Calculated properties

compound	symmetry	functional	ΔEf [eV atom⁻¹]
Ir2MnGa	Fm-3m	DFT-r2SCAN	-0.5
monoclinic Ru3Sr2O8	C2/m	DFT-r2SCAN	-1.8
tetragonal ZnHgTe2	P-4m2	r2SCAN+rVV10	-0.3
orthorhombic WCr2O6	Pbcn	r2SCAN+U+rVV10	-2.3
monoclinic RhMnSm2O6	P2_1/c	DFT-r2SCAN	-2.7
tetragonal GaBe2CuTe4	I-42m	DFT-r2SCAN	-0.4
NaZnAl	Imma	DFT-r2SCAN	0.0
hexagonal InSc4N3	P6_3/mmc	DFT-r2SCAN	-1.8